Calculated properties

| Formula | Space group | System | Functional | Rise of the phonon-limited resistivity with temperature at 300 K in r2SCAN, with any correction for spin-orbit coupling [% per K] |
|---|---|---|---|---|
| yttrium thorium arsenide YThAs2 | I41/amd | - | Ziman's formula (on r2SCAN's electron-phonon coupling, with PBEsol's spin-orbit correction) | 0.358 |
| AuCd-type MoIr | - | spin-orbit: if heavy | Ziman's formula (on r2SCAN's electron-phonon coupling, with PBEsol's spin-orbit correction) | 0.371 |
| LuScPd4Ag4 | Amm2 | spin-orbit: if heavy | Ziman's formula (on r2SCAN's electron-phonon coupling, with PBEsol's spin-orbit correction) | 0.355 |
| Sc4HfN5 | I4/m | spin-orbit: if heavy | Ziman's formula (on r2SCAN's electron-phonon coupling, with PBEsol's spin-orbit correction) | 0.538 |
| epsilon-Ag3Sn | Pmmn | - | Ziman's formula (on r2SCAN's electron-phonon coupling, with PBEsol's spin-orbit correction) | 0.343 |
| HfTiCuGa2Al3 | Pmm2 | spin-orbit: if heavy | Ziman's formula (on r2SCAN's electron-phonon coupling, with PBEsol's spin-orbit correction) | 0.385 |
| LiAg4Au4 intermetallic | I4/mmm | spin-orbit: if heavy | Ziman's formula (on r2SCAN's electron-phonon coupling, with PBEsol's spin-orbit correction) | 0.348 |
| Ta2GeSi3 | P4mm | spin-orbit: if heavy | Ziman's formula (on r2SCAN's electron-phonon coupling, with PBEsol's spin-orbit correction) | 0.392 |
| titanium tungsten carbide TiWC2 | P63/mmc | spin-orbit: if heavy | Ziman's formula (on r2SCAN's electron-phonon coupling, with PBEsol's spin-orbit correction) | 0.488 |
| ThB2C | Cmmm | spin-orbit: if heavy | Ziman's formula (on r2SCAN's electron-phonon coupling, with PBEsol's spin-orbit correction) | 0.467 |
| Ta2ZnGa5 intermetallic | P-4m2 | spin-orbit: if heavy | Ziman's formula (on r2SCAN's electron-phonon coupling, with PBEsol's spin-orbit correction) | 0.362 |
| NiAs-type ScTe | - | spin-orbit: if heavy | Ziman's formula (on r2SCAN's electron-phonon coupling, with PBEsol's spin-orbit correction) | 0.358 |
| Sc3SbTe2 | Cmcm | spin-orbit: if heavy | Ziman's formula (on r2SCAN's electron-phonon coupling, with PBEsol's spin-orbit correction) | 0.368 |
| Hf3Al3C5 | R3m | spin-orbit: if heavy | Ziman's formula (on r2SCAN's electron-phonon coupling, with PBEsol's spin-orbit correction) | 0.462 |
| PtTeSe | P3m1 | spin-orbit: if heavy | Ziman's formula (on r2SCAN's electron-phonon coupling, with PBEsol's spin-orbit correction) | 0.352 |
| hexagonal WC | P-6m2 | - | Ziman's formula (on r2SCAN's electron-phonon coupling, with PBEsol's spin-orbit correction) | 0.529 |
| LaSiSb | Cmcm | spin-orbit: if heavy | Ziman's formula (on r2SCAN's electron-phonon coupling, with PBEsol's spin-orbit correction) | 0.359 |
| hafnium zirconium nitride HfZrN2 | P4/mmm | spin-orbit: if heavy | Ziman's formula (on r2SCAN's electron-phonon coupling, with PBEsol's spin-orbit correction) | 0.411 |
| Pt4Zn3Ga | Pmmm | spin-orbit: if heavy | Ziman's formula (on r2SCAN's electron-phonon coupling, with PBEsol's spin-orbit correction) | 0.345 |
| yttrium bismuth telluride Y2BiTe | P63/mmc | spin-orbit: if heavy | Ziman's formula (on r2SCAN's electron-phonon coupling, with PBEsol's spin-orbit correction) | 0.350 |
| actinium indium telluride Ac5InTe4 | I4/m | spin-orbit: if heavy | Ziman's formula (on r2SCAN's electron-phonon coupling, with PBEsol's spin-orbit correction) | 0.342 |
| Ge2Te3 | P-3m1 | spin-orbit: if heavy | Ziman's formula (on r2SCAN's electron-phonon coupling, with PBEsol's spin-orbit correction) | 0.342 |
| RhSn | P213 | - | Ziman's formula (on r2SCAN's electron-phonon coupling, with PBEsol's spin-orbit correction) | 0.355 |
| scandium hafnium zirconium nitride ScHf2ZrN4 | P4/mmm | spin-orbit: if heavy | Ziman's formula (on r2SCAN's electron-phonon coupling, with PBEsol's spin-orbit correction) | 0.430 |
| Pd3Te4 | R-3m | spin-orbit: if heavy | Ziman's formula (on r2SCAN's electron-phonon coupling, with PBEsol's spin-orbit correction) | 0.345 |
| hafnium titanium aluminum boride HfTi2AlB8 | P6/mmm | spin-orbit: if heavy | Ziman's formula (on r2SCAN's electron-phonon coupling, with PBEsol's spin-orbit correction) | 0.532 |
| hafnium zirconium nitride Hf2ZrN | Cmmm | - | Ziman's formula (on r2SCAN's electron-phonon coupling, with PBEsol's spin-orbit correction) | 0.391 |
| palladium gold antimonide Pd4Au4Sb | I4/mmm | spin-orbit: if heavy | Ziman's formula (on r2SCAN's electron-phonon coupling, with PBEsol's spin-orbit correction) | 0.343 |
| hafnium vanadium phosphide HfVP | Pnma | spin-orbit: if heavy | Ziman's formula (on r2SCAN's electron-phonon coupling, with PBEsol's spin-orbit correction) | 0.399 |
| Ta4CN3 | P-6m2 | spin-orbit: if heavy | Ziman's formula (on r2SCAN's electron-phonon coupling, with PBEsol's spin-orbit correction) | 0.451 |
| scandium hafnium tantalum boride Sc3Hf2TaB12 | P6/mmm | spin-orbit: if heavy | Ziman's formula (on r2SCAN's electron-phonon coupling, with PBEsol's spin-orbit correction) | 0.534 |
| hafnium zirconium boride Hf2Zr3B10 | P6/mmm | spin-orbit: if heavy | Ziman's formula (on r2SCAN's electron-phonon coupling, with PBEsol's spin-orbit correction) | 0.511 |